[GGA-PBE] ordered WGe0.5Si0.5O4 in C2/m: cell volume per atom = 10.1 Å3/atom
[PET-OMAD-S (machine-learned potential)] GaInS3 in R3c: cell volume per atom = 19.9 Å3/atom